Simulation summary

## KBaI2Br (No. 47), at 1.5 GPa, started as P21/m
PET-OMat-S (machine-learned potential) results
mean atomic volume: 40.4 A^3/atom

## Hg3ZnSTeSe2 (Amm2)
r²SCAN results
mean atomic volume: 28.4 A^3/atom

## Pt2Co5Ni3 (No. 156)
SevenNet-0 (machine-learned potential) results
mean atomic volume: 12.0 A^3/atom

## SeS (No. 1), +2% biaxial strain in the (001) plane
PBEsol+D3(BJ) results
conduction-band effective mass: 0.86 m_0

## MgSnS2 (No. 47)
PET-OMat-S (machine-learned potential) results
bulk elastic modulus: 61 GPa

## CeAg3Bi2 (No. 164)
LDA results
net magnetic moment μ: 0.16 μ_B/atom

## CaTiMnP2 (I-4m2)
GGA-PBEsol results
density of states within about 0.2 eV of the Fermi energy: 0.674 states/eV per atom
spin polarization near the Fermi level: 26.13 %
largest local spin magnetic moment μ_spin: 1.978 μB

## TaTiN (No. 129)
LDA results
calculated E_gap: 0.00 eV

## Ag3SO4F (No. 215), -2.4% biaxial strain in the (001) plane
SevenNet-0 (machine-learned potential) results
mean atomic volume: 14.7 A^3/atom

## Be5Fe (No. 216), +3% uniaxial strain along [001]
HSE12s results
calculated E_gap: 0.00 eV

## W2CrSe4Te2 (No. 156)
r²SCAN+rVV10 results
lattice parameter a: 3.351 Å
c lattice constant: 20.78 Å
crystal density: 8.139 g/cm3
mean nearest-neighbor separation: 2.560 Å
shortest Cr–neighbor distance in the first coordination shell: 2.594 Å
distance from Cr to its farthest first-shell neighbor: 2.594 Å

## Mo4N3 (No. 139)
HSE results
calculated E_gap: 0.00 eV

## SrLa2Te2F4 (No. 139)
r²SCAN results
calculated E_gap: 1.17 eV

## LiLu2NbO6 (P21/c), +1.6% biaxial strain in the (010) plane, other dimensions held
r²SCAN results
energy relative to the unstrained structure: 3.997 meV per atom
mean in-plane stress (negative in compression): 3.343 GPa

## ScZn2SbO6 (R3)
GGA-PBEsol results
elastic tensor component C13: 122.8 GPa
elastic tensor component C33: 253.0 GPa
elastic tensor component C44: 75.03 GPa
Poisson's ratio νH in the Hill approximation: 0.315
polycrystalline longitudinal elastic wave velocity vl: 6.989 km/s
polycrystalline transverse sound velocity: 3.636 km/s

## Pb2SnS3 (Immm)
HSE results
calculated smallest valence-to-conduction band gap at the same k-point: 0.368 eV

## CdCuAs (No. 109)
r²SCAN results
density of states within about 0.2 eV of the Fermi energy: 0.290 states/eV per atom

## V2NbB4 (Immm), on the lattice of Zr2NbB4
MS-B86bl results
calculated E_gap: 0.00 eV

## Zr5Zn2C3 (No. 166)
r²SCAN results
enthalpy of formation: -0.72 eV atom⁻¹

## Ti3Pt4Bi4 (I-42m), -1% biaxial strain in the (100) plane
HSE results
calculated smallest valence-to-conduction band gap at the same k-point: 1.512 eV
energy relative to the unstrained structure: 2.119 meV per atom
mean in-plane stress (negative in compression): -1.425 GPa

## PbCuO2 (No. 65)
vdW-DF-cx results
remark: without LO-TO splitting
highest phonon wavenumber at q = 0 (without LO–TO splitting): 486 cm^-1

## CoPtNi6Si8 (Pm), -3% biaxial strain in the (001) plane
r²SCAN results
mean atomic volume: 11.9 A^3/atom

## CsTaN2O8 (No. 12)
GGA-PBEsol results
enthalpy of formation: -1.06 eV atom⁻¹

## Hf3Ta3Si4 (No. 38), +2% uniaxial strain along [100], other dimensions held
PET-OMAD-S (machine-learned potential) results
energy relative to the unstrained structure: 4.440 meV per atom
applied uniaxial stress (σ > 0 for tension): 4.086 GPa

## Sc5Sb (No. 65)
mBEEF results
remark: doubtful: it includes the strain energy of another functional's geometry
enthalpy of formation: -0.32 eV atom⁻¹

## ordered HfSe0.5S0.5 (No. 164), on the lattice of Ti2SeS
HSE results
calculated E_gap: 0.00 eV

## RuNi2Pt2Pd (P4/mmm), +2% biaxial strain in the (001) plane
GGA-PBEsol results
density of states within about 0.2 eV of the Fermi energy: 1.552 states/eV per atom
spin polarization near the Fermi level: -40.05 %
largest local spin magnetic moment μ_spin: 0.561 μB
energy relative to the unstrained structure: 9.284 meV per atom
mean in-plane stress (negative in compression): 5.345 GPa

## CaMnRuSi2 (No. 119), spins parallel
r²SCAN results
density of states within about 0.4 eV of the Fermi energy: 0.450 states/eV per atom
spin polarization near the Fermi level: -11.94 %
largest local spin magnetic moment μ_spin: 3.042 μB

## W3VSe8 (No. 187)
LDA results
remark: doubtful: it includes the strain energy of another functional's geometry
enthalpy of formation: -0.62 eV atom⁻¹

## NpSn3 (No. 221), +3% biaxial strain in the (001) plane
HSE results
net magnetic moment μ: 0.00 μ_B/atom

## C7H8N4Te (No. 4), -1% biaxial strain in the (010) plane
rVV10 results
remark: doubtful
conduction-band effective mass: 4.28 m_0

## NaZnSb (No. 129)
LDA results
density of states within about 0.2 eV of the Fermi energy: 0.132 states/eV per atom